Calculated properties

Task: estimate the LDA on r²SCAN+rVV10 geometries result for a free-standing (100) film of 2 cation layers cut from α-PbO2-type (Pbcn) SnO2 (indexed on a 4.7 × 5.7 × 5.2 Å cell, bare) (remark: not checked against measurements).
Answer: surface energy per unit area (mean of both faces) 1.9 J/m^2, energy relative to bulk rutile (P42/mnm) 1768.7 meV per cation, parent-crystal energy referenced to the bulk P42/mnm rutile phase 36.8 meV per cation and absolute difference in E_vac between the top and bottom surfaces 0.00 eV

Q: What does LDA on r²SCAN+rVV10 geometries give for a freestanding ZrO2 membrane with (110) faces and 4 cation layers, derived from the polar oIII polymorph (Pca2_1) (without surface passivation, polar axis along [001]) (remark: not checked against measurements; it may have no barrier to the lower form; only metastable)?
A: The surface energy per unit area (mean of both faces) is 1.6 J/m^2, the relative energy ΔE referenced to monoclinic P21/c bulk is 994.9 meV per cation and the absolute difference in E_vac between the top and bottom surfaces is 0.00 eV.

Task: estimate the LDA on r²SCAN+rVV10 geometries result for a free-standing (10-10) film of 4 cation layers cut from hexagonal (P-3m1) La2O3 (indexed on a 3.9 × 3.9 × 6.1 Å cell, 2×1 cell, with 5 H2O taken up on each face per 48 Å² cell) (remark: the same calculation in r2SCAN+rVV10 missed its lab check).
Answer: surface energy per unit area (mean of both faces, relative to the crystal and free H2O at 0 K) -1.4 J/m^2

Q: What does r²SCAN+rVV10 on rescaled PBEsol geometries give for the (465) surface of Ni (Fm-3m) (unreconstructed, vicinal to (111)) (remark: not checked against measurements)?
A: The surface energy per unit area is 2.7 J/m^2.
Measurements on Ni (Fm-3m) find a mean surface energy of 1.82 J/m².

Task: estimate the LDA on r²SCAN+rVV10 geometries result for a free-standing α-PbO2-type (Pbcn) GeO2(001) slab with 6 cation layers (indexed using lattice parameters 4.3, 5.3 and 4.8 Å, 2×1 simulation cell, 2 H2O per 46 Å² added to each of the two surfaces) (remark: the same calculation in r2SCAN+rVV10 missed its lab check).
Answer: surface energy per unit area (mean of both faces, relative to the crystal and free H2O at 0 K) 0.3 J/m^2 and E_ads per H2O on the clean slab (negative if exothermic) -1.835 eV

Q: What does HSE06 on r²SCAN+rVV10 geometries give for an unsupported (100) nanosheet comprising 8 cationic layers of t-Hf0.5Zr0.5O2 (P42/nmc) (indices based on a 3.6 × 3.6 × 5.2 Å unit cell, alternating Hf/Zr layers, 1 NH substituted for O per 37 Å² on each side) (remark: not checked against measurements; it may have no barrier to the lower form; only metastable)?
A: The surface energy per unit area (mean of both faces, relative to the crystal and free NH3 and H2O at 0 K) is 1.9 J/m^2 and the E − E_ref (ref.: bulk monoclinic P21/c with isolated NH3 and H2O at 0 K) is 664.3 meV per cation.

Q: What does RPBE on rescaled PBEsol geometries give for the crystal surface cut parallel to the (0 1 -1 11) plane of Ti (P63/mmc) (miscut from (0001), without reconstruction) (remark: not checked against measurements)?
A: The surface energy per unit area is 1.9 J/m^2.

Task: estimate the LDA on r²SCAN+rVV10 geometries result for an isolated slab with 6 metal-atom layers built from bulk antipolar Pbca HfO2 in the (010) orientation (Miller indices referred to a 10.0 × 5.2 × 5.0 Å cell, under +1.5% biaxial strain, clean surfaces) (remark: not checked against measurements; it may have no barrier to the lower form; only metastable).
Answer: surface energy per unit area (mean of both faces, relative to the equally strained crystal) 1.9 J/m^2, total energy referenced to the zero-strain bulk monoclinic phase (space group P21/c) 576.5 meV per cation and absolute difference in E_vac between the top and bottom surfaces 0.00 eV